formula & symmetry & system & theory & remark & result & measured \\
\hline
Bi2B8O15 & P-1 & (001) surface, ending in O over BiB2O2 & r2SCAN meta-GGA & - & outer atoms move out from slab middle (O) -0.53 Å & - \\
2H-copper indium oxide & P63/mmc, #194 & In-on-Cu antisite defect, in the growth that favours it most & r²SCAN with HSE06 band edges & further charges may be stable & formation energy with Fermi level at valence band top (charge +2) 0.71 eV; formation energy with Fermi level at valence band top (charge +1) 1.27 eV; formation energy with Fermi level at valence band top (charge 0) 2.46 eV & - \\
chalcopyrite cadmium tin diphosphide (101) & - & a half-occupied layer of P termination above Cd, P and Sn, from the bulk band edges & r²SCAN+rVV10 & - & electron affinity 4.09 eV & CdSnP2 (chalcopyrite, I-42d): electron affinity = 4.41 eV \\
NbBr4 (niobium(IV) bromide) & C2/m, #12 & (20-1) surface, 3 Br termination above Br & r²SCAN+rVV10 & - & surface energy 0.13 J/m² & - \\
Hf0.25Sc0.75B2 & P6/mmm & random alloy & r2SCAN meta-GGA & - & volume 10.0 Å³ per atom & - \\
ordered Mg0.5Cd0.5Te & Cm, #8 & Mg-on-Cd antisite defect, site 2a at 0.5 0 0.5, in the growth that favours it most & r²SCAN+rVV10 with HSE06 band edges & - & formation energy with Fermi level at valence band top (charge 0) 0.01 eV & - \\
epsilon-Fe2N-type tungsten hemicarbide (10-10) & - & a half-occupied layer of W2C termination above W2C & r2SCAN meta-GGA & - & tensile surface stress averaged over directions 1.6 N/m & - \\
scheelite-type strontium tungsten oxide & - & F replacing O, in the growth that favours it most & r²SCAN with HSE06 band edges & - & formation energy with Fermi level at valence band top (charge +1) -2.48 eV; formation energy with Fermi level at valence band top (charge 0) 1.73 eV; formation energy with Fermi level at valence band top (charge -1) 7.17 eV & - \\
quartz (silicon(IV) oxide) & P3221, #154 & As–C complex (As_Si–C_O) & HSE06 hybrid DFT & As_Si–C_O can rearrange into a lower defect & net spin moment (charge 0) 1 μB; net spin moment (charge -1) 0 μB & - \\
Fe6Ga5 & C2/m, #12 & Fe/Ga site exchange, charge: 0 & r2SCAN meta-GGA & - & energy to exchange two nearby atoms 0.51 eV & - \\
HfGe2F8 (001) & C2/m, #12 & Ge termination above F & r²SCAN+rVV10 & - & cleavage energy 15.4 meV/Å²; tensile surface stress averaged over directions 0.1 N/m & - \\
huntite-type lanthanum ferroborate (01-12) & - & a half-occupied layer of O termination above FeB, a half-occupied layer of O and O & r²SCAN+U & - & moment within spheres of topmost atoms (Fe) 3.79 μB & - \\
K2NiF4-type calcium orthosilicate & I4/mmm, #139 & As replacing Si & r²SCAN with HSE06 band edges & - & transition level above valence band (+1/-1) 4.06 eV; transition level below conduction band (+1/-1) 2.06 eV & - \\
Co2FeAl (100) & P4/mmm, #123 & 2 Co termination above FeAl & r2SCAN meta-GGA & - & work function 4.12 eV & - \\
ScSb3Te6 & R-3m, #166 & Mg replacing Sc & r²SCAN+rVV10 with HSE06 band edges & - & transition level above valence band (0/-1) 0.00 eV; transition level below conduction band (0/-1) 0.98 eV & - \\
CdSn0.9Ge0.1As2 & I-42d & random alloy & r²SCAN+rVV10 & - & volume 27.6 Å³ per atom & - \\